Relaxed structures from a DFT study of interstitial Cl near the interface of HfO2/SiO2 on Si(001) (model 2)

They can include metastable forms and reference structures, such as a clean host or a free molecule. Learned potentials proposed many of the starting structures, and made any amorphous part.

A periodic cell (ClH4Hf33O130Si122, net moment 1 μB), relaxed in r2SCAN:
290
Lattice="10.8885 0 0 0 10.8885 0 -0.2638 -0.329 39.0348" pbc="T T T"
Si 4.057 3.042 0.044
O 7.961 8.004 0.178
O 2.754 8.07 0.215
O 2.524 2.737 0.473
Si 9.064 9.165 0.537
Si 7.421 1.581 0.648
Si 1.669 6.893 0.56
Si 8.98 3.438 0.703
Si 6.839 6.91 0.66
Si 3.852 9.193 0.703
Si 1.532 1.452 0.753
Si 10.799 8.01 1.72
Si 5.497 2.451 1.784
Si 8.024 5.249 1.868
Si 10.748 2.546 1.979
Si 2.672 10.735 1.999
Si 8.149 10.731 2.045
Si 2.595 5.397 2.09
Si 5.37 8.055 2.069
Si 9.468 6.632 3.177
Si 1.222 9.353 3.24
Si 4.097 1.2 3.273
Si 1.238 3.948 3.306
Si 6.652 3.941 3.251
Si 9.513 1.162 3.406
Si 4.02 6.667 3.397
Si 6.715 9.438 3.386
Si 2.68 2.58 4.603
Si 8.059 2.575 4.626
Si 8.123 8.001 4.612
Si 5.358 5.268 4.7
Si 10.778 5.315 4.651
Si 2.602 8.041 4.658
Si 10.852 10.688 4.72
Si 5.357 10.765 4.739
Si 1.338 1.208 6.002
Si 6.734 1.239 6.048
Si 3.99 3.923 6.046
Si 9.418 3.939 6.004
Si 6.749 6.65 6
Si 1.264 6.661 6.015
Si 9.452 9.345 6.041
Si 3.965 9.387 6.044
Si 10.821 2.566 7.333
Si 5.376 2.586 7.41
Si 2.625 5.305 7.381
Si 8.081 5.298 7.385
Si 5.356 8.001 7.357
Si 10.812 7.998 7.404
Si 8.084 10.735 7.381
Si 2.642 10.751 7.416
Si 4.02 1.213 8.749
Si 9.46 1.218 8.721
Si 1.268 3.932 8.727
Si 6.716 9.357 8.726
Si 6.733 3.958 8.775
Si 9.441 6.644 8.751
Si 3.994 6.66 8.753
Si 1.273 9.373 8.763
Si 2.657 2.587 10.073
Si 8.14 2.605 10.109
Si 5.354 5.309 10.129
Si 10.785 5.274 10.1
Si 2.643 8.028 10.137
Si 8.077 8.004 10.103
Si 5.366 10.718 10.085
Si 10.761 10.71 10.097
Si 1.266 1.206 11.36
Si 6.766 1.194 11.382
Si 4.012 3.922 11.476
Si 1.231 6.643 11.45
Si 6.731 6.662 11.494
Si 4.023 9.396 11.501
Si 9.4 9.357 11.502
Si 9.474 3.961 11.553
Si 2.589 -0.094 12.759
Si 0.021 2.539 12.805
Si 5.441 2.517 12.755
Si 2.603 5.294 12.786
Si 8.037 10.762 12.835
Si 8.05 5.314 12.922
Si 10.743 7.964 12.857
Si 5.422 8.057 12.869
Si 9.492 1.204 14.115
Si 3.969 1.275 14.093
Si 4.004 6.647 14.095
Si 1.261 9.382 14.094
Si 6.723 3.833 14.237
Si 1.368 3.873 14.23
Si 6.667 9.506 14.322
Si 9.345 6.711 14.361
Si 4.957 4.918 15.321
Si 3.386 3.139 15.431
Si 10.536 4.948 15.384
Si 2.807 8.19 15.37
Si 10.651 10.56 15.441
Si 8.372 2.677 15.541
Si 4.875 10.565 15.547
Si 8.28 8.485 15.699
O 9.419 3.876 15.909
O 3.871 9.316 15.909
O 9.53 9.494 16.022
H 0.415 0.309 16.618
O 2.085 7.487 16.648
H 5.261 5.267 16.739
O 0.444 5.353 16.726
O 8.04 1.906 16.941
O 5.048 0.422 16.998
O 3.786 2.733 17.003
O 7.559 8.338 17.183
Si 1.185 6.496 17.533
Si 4.64 1.706 17.918
O 0.014 7.374 18.214
Si 7.598 1.475 18.444
O 7.554 10.726 18.511
O 6.077 2.089 18.609
O 2.131 5.657 18.553
Si 7.576 9.114 18.617
O 3.886 7.464 19.104
O 3.583 1.509 19.162
O 8.898 8.633 19.429
O 4.185 9.989 19.43
O 6.333 8.536 19.518
O 8.643 2.045 19.55
Si 10.343 7.917 19.616
Si 3.068 6.21 19.731
Si 4.762 8.564 19.903
Si 3.633 0.352 20.26
O 4.176 5.185 20.268
O 0.577 8.791 20.313
O 10.464 3.82 20.581
O 9.958 6.61 20.569
Si 9.643 2.413 20.811
O 6.783 5.81 20.785
O 2.02 6.588 20.938
O 2.221 -0.104 20.965
O 10.725 1.165 21
Si 5.415 5.129 21.305
O 4.571 0.715 21.512
O 4.265 8.391 21.458
O 5.566 3.578 21.692
Hf 8.261 6.721 21.713
Hf 1.95 8.533 21.75
O 6.979 10.489 21.723
Hf 0.248 5.261 21.835
Si 1.007 0.564 21.933
O 8.771 2.463 22.189
O 9.116 8.66 22.233
Si 5.695 0.245 22.53
O 6.833 7.983 22.657
Si 7.718 9.384 22.668
O 0.668 10.041 22.71
O 9.198 5.462 22.828
O 5.08 5.78 22.814
O 1.655 1.609 22.934
O 0.569 7.385 22.995
O 0 3.738 23.079
O 2.044 5.046 23.142
O 6.098 1.514 23.469
Hf 5.408 3.534 23.631
Hf 4.926 7.736 23.637
O 2.923 8.221 23.555
O 5.404 10.011 23.701
Hf 9.119 3.345 23.93
Hf 1.627 3.216 24.136
Hf 10.365 8.892 24.057
O 8.165 10.093 24.054
O 3.685 2.794 24.319
O 7.201 4.005 24.285
Hf 1.957 6.585 24.488
O 8.947 7.75 24.998
Hf 6.698 0.381 25.231
O -0.121 2.429 25.218
O 3.819 6.545 25.184
O 8.271 1.87 25.273
O 6.151 7.509 25.297
O 0.648 5.241 25.361
O 0.09 10.278 25.436
O 0.655 7.849 25.64
O 5.215 4.345 25.871
O 9.099 4.494 25.928
Hf 9.967 6.353 26.131
O 5.837 1.932 26.157
O 2.057 3.359 26.155
Hf 9.811 0.845 26.29
Hf 3.916 2.688 26.429
Hf 7.176 3.591 26.404
Hf 7.483 8.55 26.48
O 5.725 10.015 26.451
O 8.224 10.475 26.54
Hf 5.164 6.262 26.757
Hf 0.229 3.721 27.032
O 3.309 0.892 27.197
Hf 1.222 9.46 27.174
O 3.098 8.725 27.282
O 6.848 5.226 27.536
O 8.944 7.536 27.501
O 9.723 2.34 27.685
O 0.048 0.062 27.897
O -0.159 5.567 27.875
O 6.231 7.754 27.863
Hf 4.513 10.071 28.141
O 3.815 6.112 28.239
O 7.238 2.788 28.311
O 3.854 3.386 28.338
O 1.111 2.7 28.525
O 0.746 8.059 28.505
O 6.458 10.071 29.101
Hf 2.829 1.73 29.15
Hf 2.724 7.619 29.241
O 2.348 10.21 29.177
Hf 9.921 7.12 29.304
O 4.63 0.827 29.378
Hf 10.474 1.381 29.449
Hf 7.16 4.481 29.529
O 8.598 0.724 29.618
Hf 6.602 1.26 29.569
O 8.873 5.426 29.746
O 4.417 8.569 29.665
Hf 6.371 8.078 29.914
Hf 4.1 4.667 30.002
O 5.897 5.988 29.998
O 8.511 8.379 30.095
O 5.658 3.161 30.273
O 1.423 1.237 30.513
O 2.685 5.959 30.502
O 2.894 3.175 30.817
O 10.48 10.42 30.792
O 10.455 2.842 31.042
O -0.175 6.439 31.011
O 1.849 8.204 31.048
Hf 1.614 10.174 31.175
Hf 8.502 10.281 31.233
O 7.838 3.801 31.383
O 7.019 1.091 31.506
Hf 9.686 4.714 31.578
O 6.747 9.183 31.678
Hf 1.354 2.702 32.024
O 3.371 10.394 32.031
O 4.927 4.694 32.152
Hf 1.549 6.518 32.237
Hf 6.146 2.852 32.333
O 0.795 4.575 32.48
O 5.4 7.376 32.578
O 1.109 0.711 32.911
O 4.712 1.583 32.894
Si 6.173 8.704 33.127
Si 4.738 5.977 33.156
O 8.837 10.33 33.207
Si 4.186 0.116 33.272
O 8.988 5.385 33.284
O 3.176 6.246 33.352
O 0.567 7.599 33.568
O 5.273 9.889 33.754
O 6.55 3.315 34.206
O 7.398 8.408 34.154
Si 1.665 0.906 34.421
O 1.582 2.607 34.366
O 3.147 0.321 34.54
O 5.589 5.749 34.503
Si 8.541 9.523 34.579
Si 9.232 5.149 34.852
O 10.186 3.819 34.994
Si 0.03 7.647 35.074
Si 6.385 4.539 35.226
O 9.912 8.91 35.205
Si 0.802 3.573 35.507
O 10.031 6.368 35.518
O 0.766 0.393 35.646
O 1.636 4.911 35.731
O 7.869 4.981 35.696
O 7.901 10.379 35.817
O 1.329 7.558 36.078
O 5.481 4.275 36.547
Si 1.922 6.182 36.718
O 0.744 2.677 36.852
O 3.539 6.206 36.908
Si 0.244 1.138 36.996
O 9.533 1.078 37.075
Si 8.381 -0.046 37.286
Cl 4.169 1.464 37.488
Si 4.669 5.237 37.559
O 7.166 0.633 38.132
O 1.139 5.894 38.123
O 9.047 9.626 38.156
O 0.862 0.487 38.331
H 9.119 3.478 38.355
O 5.746 6.126 38.367
H 4.236 9.439 38.534
O 3.882 4.244 38.573

A periodic cell (ClH4Hf33O130Si122, charge +1), relaxed in r2SCAN:
290
Lattice="10.8885 0 0 0 10.8885 0 -0.2638 -0.329 39.0348" pbc="T T T"
Si 4.08 3.067 0.058
O 7.982 8.004 0.178
O 2.744 8.094 0.212
O 2.554 2.779 0.535
Si 1.65 6.931 0.519
Si 9.069 9.176 0.515
Si 7.439 1.586 0.633
Si 6.847 6.917 0.641
Si 8.988 3.453 0.677
Si 3.855 9.216 0.68
Si 1.556 1.48 0.752
Si 10.799 8.027 1.748
Si 5.517 2.452 1.804
Si 8.028 5.253 1.852
Si 10.741 2.547 1.962
Si 5.378 8.072 2.042
Si 2.686 10.75 1.99
Si 8.156 10.732 2.041
Si 2.497 5.477 2.139
Si 9.465 6.63 3.171
Si 1.238 9.37 3.234
Si 4.112 1.195 3.274
Si 1.237 3.919 3.304
Si 6.676 3.943 3.253
Si 9.518 1.162 3.4
Si 4.058 6.655 3.372
Si 6.727 9.434 3.378
Si 2.701 2.57 4.614
Si 8.072 2.573 4.629
Si 2.592 8.033 4.645
Si 8.128 7.997 4.614
Si 5.372 5.253 4.707
Si 10.784 5.332 4.651
Si -0.03 10.688 4.719
Si 5.374 10.762 4.737
Si 1.347 1.2 6.001
Si 6.748 1.235 6.049
Si 9.441 3.925 6.001
Si 6.76 6.644 6
Si 1.275 6.657 6.019
Si 9.462 9.34 6.038
Si 3.99 9.367 6.026
Si 4 3.918 6.052
Si 10.836 2.556 7.34
Si 5.389 2.578 7.413
Si 2.635 5.298 7.386
Si 8.098 5.291 7.379
Si 5.369 7.99 7.361
Si 10.819 7.997 7.409
Si 2.654 10.732 7.403
Si 8.096 10.729 7.381
Si 4.03 1.197 8.742
Si 9.469 1.209 8.723
Si 1.277 3.926 8.73
Si 6.727 9.351 8.726
Si 6.749 3.95 8.772
Si 9.45 6.636 8.751
Si 4.003 6.653 8.755
Si 1.286 9.367 8.762
Si 2.667 2.573 10.069
Si 8.151 2.597 10.112
Si 5.367 5.301 10.126
Si 10.793 5.266 10.103
Si 2.652 8.02 10.14
Si 8.084 7.995 10.104
Si 5.377 10.71 10.085
Si 10.771 10.702 10.097
Si 1.274 1.2 11.359
Si 6.775 1.186 11.381
Si 4.022 3.911 11.47
Si 1.238 6.636 11.451
Si 6.737 6.654 11.495
Si 9.409 9.348 11.501
Si 4.031 9.389 11.501
Si 9.482 3.954 11.554
Si 2.596 -0.102 12.757
Si 0.028 2.531 12.806
Si 5.448 2.509 12.754
Si 2.612 5.283 12.782
Si 8.045 10.753 12.835
Si 8.056 5.306 12.923
Si 5.428 8.049 12.871
Si 10.748 7.955 12.858
Si 9.498 1.195 14.114
Si 3.974 1.267 14.089
Si 4.008 6.638 14.094
Si 1.268 9.375 14.09
Si 6.729 3.825 14.235
Si 1.377 3.865 14.226
Si 6.672 9.499 14.321
Si 9.349 6.705 14.36
Si 4.964 4.911 15.32
Si 3.393 3.132 15.431
Si 10.542 4.94 15.381
Si 2.807 8.179 15.371
Si 10.659 10.552 15.441
Si 8.374 2.666 15.543
Si 4.877 10.557 15.547
Si 8.284 8.478 15.703
O 9.423 3.867 15.894
O 3.877 9.305 15.896
O 9.538 9.483 16.01
H 0.425 0.302 16.614
O 2.073 7.48 16.637
O 0.452 5.342 16.716
H 5.272 5.263 16.735
O 8.039 1.896 16.934
O 5.044 0.419 16.989
O 3.788 2.726 16.995
O 7.556 8.333 17.175
Si 1.183 6.486 17.536
Si 4.638 1.699 17.921
O 0.006 7.354 18.211
Si 7.597 1.466 18.444
O 2.139 5.645 18.54
O 7.544 10.718 18.495
O 6.077 2.084 18.599
Si 7.57 9.106 18.616
O 3.879 7.459 19.089
O 3.577 1.503 19.154
O 8.899 8.633 19.413
O 4.182 9.986 19.416
O 8.644 2.033 19.543
O 6.325 8.528 19.508
Si 10.335 7.905 19.615
Si 3.07 6.202 19.724
Si 4.752 8.559 19.893
Si 3.627 0.344 20.255
O 4.183 5.181 20.254
O 0.574 8.78 20.301
O 10.454 3.814 20.571
O 9.944 6.603 20.569
Si 9.639 2.406 20.81
O 6.786 5.801 20.782
O 2.016 6.576 20.926
O 2.215 -0.113 20.955
O 10.723 1.159 21
Si 5.416 5.122 21.299
O 4.251 8.385 21.444
O 4.567 0.709 21.502
O 5.565 3.57 21.682
Hf 8.257 6.707 21.726
Hf 1.945 8.52 21.742
O 6.97 10.479 21.724
Hf 0.243 5.247 21.834
Si 1.004 0.553 21.93
O 8.759 2.454 22.181
O 9.103 8.655 22.232
Si 5.682 0.234 22.528
O 6.819 7.969 22.651
Si 7.701 9.37 22.671
O 0.663 10.027 22.701
O 9.2 5.445 22.834
O 5.074 5.77 22.806
O 1.66 1.59 22.934
O 0.562 7.37 22.983
O -0.004 3.711 23.065
O 2.034 5.032 23.133
O 6.084 1.503 23.467
O 2.913 8.205 23.546
Hf 5.406 3.53 23.621
Hf 4.916 7.73 23.635
O 5.382 9.997 23.692
Hf 9.114 3.331 23.926
Hf 10.363 8.875 24.046
Hf 1.619 3.201 24.131
O 8.132 10.066 24.07
O 3.681 2.798 24.317
O 7.197 3.995 24.28
Hf 1.95 6.569 24.481
O 8.94 7.73 24.982
Hf 6.687 0.383 25.233
O -0.128 2.415 25.211
O 3.808 6.539 25.186
O 8.265 1.86 25.271
O 6.137 7.51 25.29
O 0.637 5.224 25.351
O 0.074 10.258 25.43
O 0.645 7.829 25.627
O 5.214 4.36 25.864
O 9.089 4.48 25.923
O 5.829 1.942 26.149
Hf 9.959 6.338 26.122
O 2.047 3.347 26.153
Hf 9.807 0.833 26.287
Hf 3.92 2.722 26.417
Hf 7.169 3.592 26.403
Hf 7.494 8.549 26.452
O 5.712 10.027 26.454
O 8.218 10.473 26.546
Hf 5.155 6.277 26.76
Hf 0.217 3.71 27.024
O 3.1 8.756 27.244
Hf 1.204 9.424 27.168
O 3.329 0.943 27.251
O 6.833 5.223 27.544
O 8.944 7.531 27.489
O 9.721 2.324 27.684
O 6.252 7.76 27.845
O 0.063 0.054 27.892
O -0.183 5.546 27.867
Hf 4.494 10.1 28.138
O 7.223 2.785 28.313
O 3.869 3.466 28.329
O 3.821 6.172 28.262
O 1.104 2.719 28.531
O 0.735 8.007 28.484
O 6.465 10.101 29.091
Hf 2.874 1.85 29.163
O 2.317 10.047 29.196
Hf 9.921 7.096 29.293
Hf 2.715 7.693 29.271
O 4.598 0.819 29.436
Hf 10.495 1.374 29.442
Hf 7.155 4.478 29.527
O 8.6 0.756 29.647
Hf 6.588 1.263 29.583
O 4.446 8.593 29.661
O 8.871 5.408 29.751
Hf 6.395 8.103 29.878
Hf 4.118 4.753 30.007
O 5.918 6.016 30.009
O 8.537 8.4 30.076
O 5.637 3.185 30.279
O 1.48 1.237 30.49
O 2.702 6.015 30.534
O 2.885 3.252 30.81
O 10.489 10.452 30.795
O 10.474 2.836 31.039
O -0.181 6.413 31.012
O 1.801 8.205 31.088
Hf 1.619 10.175 31.175
Hf 8.511 10.285 31.222
O 7.828 3.79 31.389
O 6.984 1.093 31.521
Hf 9.678 4.696 31.584
O 6.765 9.155 31.679
Hf 1.368 2.711 32.013
O 3.368 10.362 32.059
O 4.931 4.736 32.166
Hf 6.122 2.866 32.329
Hf 1.532 6.509 32.251
O 0.779 4.564 32.507
O 5.343 7.415 32.66
O 1.117 0.73 32.91
O 4.644 1.624 32.865
Si 6.167 8.731 33.135
Si 4.71 5.995 33.195
O 8.851 10.335 33.202
Si 4.182 0.139 33.267
O 8.976 5.367 33.3
O 3.142 6.225 33.398
O 0.529 7.58 33.581
O 5.317 9.963 33.749
O 6.508 3.299 34.224
O 7.388 8.43 34.173
Si 1.672 0.918 34.417
O 1.586 2.617 34.379
O 5.553 5.741 34.548
O 3.153 0.334 34.554
Si 8.541 9.536 34.569
Si 9.21 5.141 34.866
O 10.171 3.814 35.028
Si -0.002 7.641 35.08
Si 6.359 4.523 35.24
O 9.896 8.914 35.227
Si 0.798 3.577 35.503
O 10.002 6.364 35.545
O 0.767 0.407 35.648
O 1.631 4.917 35.729
O 7.846 4.959 35.714
O 7.917 10.419 35.806
O 1.304 7.565 36.088
O 5.462 4.262 36.583
Si 1.907 6.189 36.698
O 0.762 2.697 36.865
O 3.518 6.209 36.936
Si 0.264 1.158 36.994
O 9.554 1.098 37.118
Si 8.396 -0.026 37.269
Cl 4.163 1.506 37.498
Si 4.663 5.252 37.569
O 7.173 0.638 38.129
O 1.121 5.899 38.117
O 9.054 9.639 38.148
O 0.905 0.517 38.333
H 9.135 3.498 38.336
O 5.749 6.16 38.351
H 4.236 9.454 38.508
O 3.904 4.295 38.66

A periodic cell (ClH4Hf33O130Si122, charge -1), relaxed in r2SCAN:
290
Lattice="10.8885 0 0 0 10.8885 0 -0.2638 -0.329 39.0348" pbc="T T T"
O 7.957 7.98 0.203
O 2.677 2.575 0.337
O 2.729 8.083 0.261
Si 7.357 1.608 0.637
Si 1.645 6.898 0.572
Si 9.033 9.163 0.575
Si 1.581 1.425 0.71
Si 8.969 3.43 0.704
Si 3.774 3.709 0.743
Si 6.836 6.874 0.661
Si 3.846 9.194 0.723
Si 10.781 8.012 1.742
Si 5.467 2.518 1.841
Si 10.776 2.531 1.937
Si 8.026 5.231 1.895
Si 2.638 5.31 2.022
Si 2.674 10.732 2.026
Si 5.37 8.034 2.066
Si 8.099 10.751 2.051
Si 9.461 6.629 3.195
Si 4.094 1.206 3.301
Si 1.221 3.944 3.311
Si 6.695 3.913 3.311
Si 1.224 9.34 3.254
Si 9.528 1.151 3.381
Si 4.023 6.627 3.381
Si 6.698 9.429 3.395
Si 2.665 2.577 4.62
Si 2.608 8.006 4.649
Si 8.114 7.998 4.622
Si 8.101 2.553 4.652
Si 5.365 5.252 4.714
Si 10.773 5.307 4.662
Si 10.848 10.678 4.72
Si 5.348 10.754 4.755
Si 1.331 1.195 6.011
Si 9.435 3.926 6.028
Si 1.267 6.647 6.024
Si 6.747 6.642 6.012
Si 9.449 9.338 6.048
Si 3.963 9.359 6.044
Si 6.745 1.223 6.056
Si 3.988 3.913 6.058
Si 5.381 2.573 7.413
Si 10.83 2.554 7.356
Si 2.627 5.295 7.395
Si 8.083 5.287 7.394
Si 5.356 7.99 7.37
Si 10.812 7.989 7.408
Si 2.638 10.729 7.415
Si 8.086 10.723 7.396
Si 4.022 1.195 8.748
Si 9.46 1.208 8.735
Si 1.275 3.922 8.744
Si 6.717 9.345 8.739
Si 6.734 3.947 8.782
Si 3.995 6.65 8.767
Si 9.442 6.634 8.76
Si 1.27 9.361 8.771
Si 2.665 2.571 10.08
Si 8.14 2.597 10.12
Si 5.358 5.298 10.138
Si 10.786 5.265 10.111
Si 2.642 8.019 10.148
Si 8.079 7.992 10.114
Si 5.367 10.708 10.094
Si 10.761 10.699 10.107
Si 1.269 1.196 11.367
Si 6.766 1.185 11.391
Si 4.016 3.909 11.484
Si 1.232 6.634 11.461
Si 6.732 6.651 11.506
Si 9.401 9.347 11.513
Si 4.023 9.386 11.51
Si 9.475 3.953 11.562
Si 2.591 -0.103 12.767
Si 0.023 2.53 12.811
Si 5.445 2.509 12.766
Si 2.606 5.283 12.794
Si 8.038 10.754 12.845
Si 8.053 5.307 12.935
Si 5.421 8.048 12.881
Si 10.744 7.956 12.868
Si 9.493 1.199 14.123
Si 3.97 1.266 14.101
Si 4.001 6.639 14.108
Si 1.264 9.375 14.101
Si 6.726 3.826 14.248
Si 1.371 3.862 14.235
Si 6.667 9.498 14.331
Si 9.348 6.705 14.374
Si 4.958 4.91 15.331
Si 3.387 3.131 15.441
Si 10.545 4.943 15.393
Si 2.802 8.182 15.386
Si 10.654 10.554 15.447
Si 8.375 2.672 15.554
Si 4.875 10.558 15.558
Si 8.28 8.48 15.71
O 9.424 3.873 15.912
O 3.873 9.308 15.912
O 9.534 9.486 16.02
H 0.418 0.304 16.622
O 0.468 5.34 16.723
H 5.263 5.26 16.748
O 2.068 7.49 16.656
O 8.043 1.903 16.947
O 5.045 0.422 17
O 3.787 2.726 17.007
O 7.551 8.34 17.183
Si 1.188 6.485 17.555
Si 4.64 1.701 17.933
O 0.003 7.339 18.23
Si 7.603 1.474 18.459
O 7.547 10.726 18.502
O 6.08 2.091 18.607
O 2.154 5.647 18.551
Si 7.573 9.114 18.625
O 3.885 7.467 19.092
O 3.583 1.508 19.168
O 8.91 8.648 19.406
O 4.181 9.993 19.416
O 6.326 8.536 19.509
O 8.647 2.044 19.555
Si 10.336 7.907 19.633
Si 3.078 6.214 19.74
Si 4.753 8.567 19.902
Si 3.628 0.344 20.267
O 4.194 5.201 20.275
O 0.581 8.785 20.303
O 10.456 3.835 20.572
O 9.938 6.609 20.584
Si 9.646 2.428 20.826
O 6.796 5.81 20.807
O 2.018 6.588 20.931
O 2.213 -0.102 20.961
O 10.727 1.177 21.006
Si 5.421 5.142 21.333
O 4.576 0.699 21.509
O 4.256 8.4 21.45
O 5.561 3.589 21.707
O 6.977 10.457 21.698
Hf 8.266 6.705 21.768
Hf 1.938 8.529 21.769
Si 1.004 0.565 21.943
Hf 0.254 5.261 21.86
O 8.764 2.478 22.191
O 9.121 8.639 22.219
Si 5.708 0.224 22.52
O 6.844 7.98 22.69
Si 7.736 9.378 22.663
O 0.659 10.038 22.708
O 5.083 5.806 22.824
O 1.666 1.597 22.943
O 9.233 5.457 22.87
O 0.571 7.388 22.991
O 0.014 3.7 23.054
O 2.036 5.054 23.14
O 6.135 1.496 23.435
O 2.927 8.227 23.558
Hf 5.437 3.491 23.651
Hf 4.931 7.735 23.674
O 5.422 10.004 23.702
Hf 9.14 3.341 23.952
O 8.218 10.129 24.012
Hf 1.636 3.221 24.137
Hf 10.357 8.905 24.093
O 3.683 2.785 24.291
O 7.228 4.007 24.273
Hf 1.952 6.593 24.503
O 8.936 7.776 25.027
Hf 6.735 0.379 25.221
O -0.105 2.432 25.228
O 3.819 6.554 25.187
O 8.293 1.867 25.274
O 0.629 5.245 25.343
O 6.149 7.527 25.335
O 0.106 10.289 25.453
O 0.643 7.846 25.625
O 5.223 4.361 25.833
O 9.101 4.497 25.928
O 5.841 1.957 26.059
O 2.074 3.394 26.143
Hf 9.963 6.365 26.152
Hf 9.825 0.851 26.321
Hf 3.926 2.691 26.401
Hf 7.176 3.61 26.409
O 5.745 10.04 26.454
O 8.243 10.468 26.531
Hf 7.456 8.555 26.56
Hf 5.159 6.266 26.783
Hf 0.229 3.722 27.033
O 3.326 0.917 27.199
O 3.12 8.724 27.244
Hf 1.238 9.473 27.217
O 6.841 5.233 27.529
O 8.92 7.514 27.537
O 9.718 2.35 27.705
O 0.044 0.068 27.923
O -0.157 5.554 27.872
O 6.187 7.77 27.915
Hf 4.53 10.048 28.15
O 3.795 6.145 28.239
O 7.186 2.773 28.291
O 3.918 3.429 28.282
O 1.12 2.675 28.49
O 0.713 8.024 28.467
Hf 2.879 1.823 29.136
O 6.484 10.076 29.099
O 2.318 10.059 29.152
Hf 9.911 7.104 29.339
Hf 2.696 7.685 29.26
O 4.6 0.789 29.389
Hf 10.509 1.389 29.498
Hf 6.567 1.26 29.599
Hf 7.169 4.435 29.564
O 8.593 0.819 29.715
O 8.885 5.395 29.738
O 4.422 8.583 29.698
Hf 4.116 4.741 29.961
O 5.921 5.965 29.977
Hf 6.343 8.06 30.02
O 8.513 8.369 30.161
O 5.622 3.153 30.295
O 1.524 1.228 30.5
O 2.726 6.034 30.515
O 2.843 3.303 30.664
O 10.488 10.471 30.783
O -0.155 6.363 31
O 1.76 8.211 31.04
O 10.571 2.818 31.076
Hf 1.638 10.186 31.214
Hf 8.514 10.305 31.245
O 7.861 3.742 31.348
O 6.873 1.086 31.537
Hf 9.704 4.633 31.565
O 6.725 9.304 31.677
Hf 1.532 2.696 32.05
O 4.832 4.722 32.125
O 3.341 10.427 32.068
Hf 1.552 6.513 32.231
O 5.549 7.344 32.312
Hf 5.937 2.763 32.394
O 0.896 4.546 32.513
O 4.117 1.801 32.634
O 1.067 0.717 32.918
Si 4.754 6.068 33.043
Si 6.113 8.719 33.071
O 8.861 10.347 33.217
Si 4.172 0.219 33.334
O 9.079 5.385 33.27
O 3.229 6.447 33.298
O 0.588 7.622 33.561
O 4.97 9.637 33.666
O 6.644 3.716 33.959
O 7.343 8.461 34.117
Si 1.608 0.895 34.428
O 1.552 2.596 34.415
O 5.574 6.012 34.439
Cl 5.959 1.109 34.491
O 3.081 0.32 34.594
Si 8.526 9.519 34.566
Si 9.26 5.179 34.844
O 10.15 3.816 35.07
Si 6.407 4.787 35.096
Si 0.057 7.657 35.061
O 9.891 8.877 35.188
Si 0.781 3.562 35.538
O 10.111 6.355 35.524
O 0.671 0.393 35.642
O 7.871 5.17 35.672
O 1.639 4.893 35.764
O 7.939 10.315 35.87
O 1.352 7.57 36.085
O 5.49 4.378 36.375
Si 1.916 6.183 36.721
O 0.721 2.667 36.893
Si 0.206 1.132 37.006
O 3.526 6.201 36.967
O 9.496 1.094 37.16
Si 8.359 -0.052 37.317
Si 4.692 5.2 37.496
O 7.11 0.621 38.142
O 1.125 5.906 38.137
O 9.031 9.64 38.217
O 0.856 0.445 38.319
H 9.076 3.503 38.358
O 4.004 4.062 38.406
O 5.755 6.053 38.382
H 4.213 9.457 38.551
